surface-fluorinated monoclinic ZrO2(-111) (F coverage: 18.0 atoms/nm²), reaction Zr* + F* + CF3COOH(g) → Zr(CF3COO)* + HF(g) at a top Zr atom (originally bonded to 6 F; already out on the surface, 6.4 Å from its lattice site), 1.33 nm² supercell with the surface rebuilt by RPBE//r2SCAN+rVV10 (remark: not checked against measurements; a state may be metastable; the surface has many rebuilt forms, and lower ones may exist; the surface is metastable, as it has a lower form) => reaction energy of ligand uptake 0.86 eV
β-ZrF4(100) bearing one additional ZrF4 unit, reaction Zr(CF3COO)2* + F* + CF3COOH(g) → Zr(CF3COO)3* + HF(g) at the added Zr atom (originally bonded to 6 F), surface area of 1.54 nm² per cell by HSE06-D3(BJ)//r2SCAN+rVV10 (remark: not checked against measurements) => reaction energy of ligand uptake -0.09 eV